{"formula": "PdMg5", "sg": "P-62m", "xc": "LDA", "D(E) averaged from about 0.2 eV below to about 0.2 eV above E_F [states/eV per atom]": 0.365}
{"formula": "Ni2Cu2Al", "sg": "I4/mmm", "xc": "HSE06", "remark": "doubtful: it relaxed to a cell whose proportions differ from the given one's by over 8%", "D(E) averaged from about 0.2 eV below to about 0.2 eV above E_F [states/eV per atom]": 0.215}
{"formula": "ZrTiZnGa", "sg": "I-4m2", "xc": "LDA", "D(E) averaged from about 0.2 eV below to about 0.2 eV above E_F [states/eV per atom]": 0.762, "mean magnitude of the group velocity on the Fermi surface [10⁵ m/s]": 3.334}
{"formula": "Ag3SbTe4", "sg": "I-42m", "xc": "r²SCAN+D3(BJ)", "D(E) averaged from about 0.2 eV below to about 0.2 eV above E_F [states/eV per atom]": 0.142}
{"formula": "BaMgRh2N2", "sg": "P4/mmm", "xc": "r2SCAN", "D(E) averaged from about 0.2 eV below to about 0.2 eV above E_F [states/eV per atom]": 0.353, "G_Hill [GPa]": 36.32, "polycrystalline Young's modulus (Hill) [GPa]": 96.94, "C11 [GPa]": 121.9, "C12 [GPa]": 36.06, "C13 [GPa]": 44.16}
{"formula": "Pd5SnSe2", "sg": "I4/mmm", "case": "biaxial ε_∥ = +3%, (001) plane", "xc": "optB88-vdW", "D(E) averaged from about 0.2 eV below to about 0.2 eV above E_F [states/eV per atom]": 0.522}
{"formula": "Zr3Pt2RhZn3", "sg": "P-62m", "xc": "LDA", "D(E) averaged from about 0.2 eV below to about 0.2 eV above E_F [states/eV per atom]": 0.703}
{"formula": "MgZrRhZn", "sg": "F-43m", "xc": "HSE06", "D(E) averaged from about 0.2 eV below to about 0.2 eV above E_F [states/eV per atom]": 0.582, "mean magnitude of the group velocity on the Fermi surface [10⁵ m/s]": 5.060}
{"formula": "NbMoSeTe3", "sg": "P3m1", "case": "+3% biaxial strain in the (0001) plane", "xc": "optB86b-vdW", "D(E) averaged from about 0.2 eV below to about 0.2 eV above E_F [states/eV per atom]": 0.623}
{"formula": "TiNbMoCu", "sg": "F-43m", "case": "ε_biax = +1% in the (001) plane, all other strains zero", "xc": "HSE06", "D(E) averaged from about 0.2 eV below to about 0.2 eV above E_F [states/eV per atom]": 0.770, "mean magnitude of the group velocity on the Fermi surface [10⁵ m/s]": 4.116, "ΔE vs. the undeformed cell [meV/atom]": 3.697, "mean in-plane stress σ_∥ (positive = tensile) [GPa]": 3.710}
{"formula": "MoZr2C3", "sg": "P3m1", "xc": "OFR2", "D(E) averaged from about 0.2 eV below to about 0.2 eV above E_F [states/eV per atom]": 0.628}
{"formula": "W2NbSi6", "sg": "Fmmm", "xc": "PBEsol", "D(E) averaged from about 0.2 eV below to about 0.2 eV above E_F [states/eV per atom]": 0.273, "G_Hill [GPa]": 170.8, "polycrystalline Young's modulus (Hill) [GPa]": 405.1, "Poisson's ratio (Hill)": 0.186, "polycrystalline longitudinal sound velocity [km/s]": 7.228, "polycrystalline transverse sound velocity [km/s]": 4.490}
{"formula": "ScNi2Si2", "sg": "I4/mmm", "xc": "vdW-DF-C09", "D(E) averaged from about 0.2 eV below to about 0.2 eV above E_F [states/eV per atom]": 0.722}
{"formula": "TaTiPd2", "sg": "P4mm", "xc": "PBEsol", "D(E) averaged from about 0.2 eV below to about 0.2 eV above E_F [states/eV per atom]": 0.485, "mean magnitude of the group velocity on the Fermi surface [10⁵ m/s]": 4.045, "G_Hill [GPa]": 72.50, "polycrystalline Young's modulus (Hill) [GPa]": 193.3, "C11 [GPa]": 244.3, "C12 [GPa]": 178.8}
{"formula": "Au2CuSn", "sg": "R3m", "case": "biaxial ε_∥ = -1.5%, (10-10) plane", "xc": "SG4", "D(E) averaged from about 0.2 eV below to about 0.2 eV above E_F [states/eV per atom]": 0.340, "mean magnitude of the group velocity on the Fermi surface [10⁵ m/s]": 9.602, "mean in-plane stress σ_∥ (positive = tensile) [GPa]": -0.400}
{"formula": "anti-CdI2-type Ti2O", "case": "under +4.5% shear between [11-20] and [1-100]", "xc": "HSE06", "D(E) averaged from about 0.2 eV below to about 0.2 eV above E_F [states/eV per atom]": 0.249, "mean magnitude of the group velocity on the Fermi surface [10⁵ m/s]": 5.098, "ΔE vs. the undeformed cell [meV/atom]": 9.852, "τ [GPa]": 5.943}
{"formula": "CaPd2Sb", "sg": "R-3m", "xc": "WC", "D(E) averaged from about 0.2 eV below to about 0.2 eV above E_F [states/eV per atom]": 0.441, "mean magnitude of the group velocity on the Fermi surface [10⁵ m/s]": 6.277}
{"formula": "Sc3FeO", "sg": "Pm-3m", "xc": "LDA+SOC", "D(E) averaged from about 0.2 eV below to about 0.2 eV above E_F [states/eV per atom]": 1.221, "highest spin moment of any atom [μ_B]": 1.957, "largest absolute orbital contribution to an atom's magnetic moment [μ_B]": 0.073}
{"formula": "Y3As2Bi", "sg": "P-3m1", "xc": "HISS", "D(E) averaged from about 0.2 eV below to about 0.2 eV above E_F [states/eV per atom]": 0.106}
{"formula": "Fe5Ga", "sg": "Cmmm", "case": "biaxial ε_∥ = -1.6%, (001) plane", "xc": "WC", "D(E) averaged from about 0.2 eV below to about 0.2 eV above E_F [states/eV per atom]": 0.840, "spin polarization near E_F [%]": -14.21, "highest spin moment of any atom [μ_B]": 2.306}
{"formula": "ScZrRuAu", "sg": "P4mm", "xc": "LDA", "D(E) averaged from about 0.2 eV below to about 0.2 eV above E_F [states/eV per atom]": 0.776}
{"formula": "VWP2", "sg": "Imm2", "xc": "r2SCAN", "D(E) averaged from about 0.2 eV below to about 0.2 eV above E_F [states/eV per atom]": 0.482, "mean magnitude of the group velocity on the Fermi surface [10⁵ m/s]": 4.090, "Drude plasma energy ħω_p averaged over directions [eV]": 4.139, "directionally averaged resistivity–mean free path product [10⁻¹⁶ Ω m²]": 13.12}
{"formula": "PtAuGa", "sg": "P63/mmc", "case": "on the lattice of PtNiGa", "xc": "HSE06", "D(E) averaged from about 0.2 eV below to about 0.2 eV above E_F [states/eV per atom]": 0.267}
{"formula": "CuGaAl", "sg": "I4mm", "xc": "rVV10", "D(E) averaged from about 0.2 eV below to about 0.2 eV above E_F [states/eV per atom]": 0.355, "mean magnitude of the group velocity on the Fermi surface [10⁵ m/s]": 11.74, "relative energy E_rel (reference: F-43m structure) [meV/atom]": 94.00}
{"formula": "Mn2PtGe", "sg": "P4/mmm", "xc": "r²SCAN+rVV10", "D(E) averaged from about 0.2 eV below to about 0.2 eV above E_F [states/eV per atom]": 0.536, "mean magnitude of the group velocity on the Fermi surface [10⁵ m/s]": 4.692, "spin polarization near E_F [%]": 14.20, "highest spin moment of any atom [μ_B]": 3.947}
{"formula": "Ti3Al2", "sg": "R-3m", "xc": "HSE03", "D(E) averaged from about 0.2 eV below to about 0.2 eV above E_F [states/eV per atom]": 0.377, "spin polarization near E_F [%]": -24.22, "highest spin moment of any atom [μ_B]": 0.868}
{"formula": "Ti2NbAl3", "sg": "P-3m1", "xc": "HSE06", "D(E) averaged from about 0.2 eV below to about 0.2 eV above E_F [states/eV per atom]": 0.444}
{"formula": "Li2PtGa", "sg": "F-43m", "xc": "AM05", "D(E) averaged from about 0.2 eV below to about 0.2 eV above E_F [states/eV per atom]": 0.335, "mean magnitude of the group velocity on the Fermi surface [10⁵ m/s]": 8.770, "Drude plasma energy ħω_p averaged over directions [eV]": 7.433, "directionally averaged resistivity–mean free path product [10⁻¹⁶ Ω m²]": 8.529}
{"formula": "Co4NbV3", "sg": "I4/mmm", "xc": "HSEsol", "D(E) averaged from about 0.2 eV below to about 0.2 eV above E_F [states/eV per atom]": 0.806}
{"formula": "In4GaAsSb4", "sg": "R3m", "xc": "r2SCAN", "D(E) averaged from about 0.2 eV below to about 0.2 eV above E_F [states/eV per atom]": 0.036}
{"formula": "Hf2Ru", "sg": "P-3m1", "xc": "HSE06", "D(E) averaged from about 0.2 eV below to about 0.2 eV above E_F [states/eV per atom]": 0.976}
{"formula": "Mo2TiSi3", "sg": "Amm2", "case": "under uniaxial strain of -0.75% in the [010] direction", "xc": "PBEsol", "D(E) averaged from about 0.2 eV below to about 0.2 eV above E_F [states/eV per atom]": 0.159, "ΔE vs. the undeformed cell [meV/atom]": 0.775, "uniaxial stress (tension positive) [GPa]": -2.420}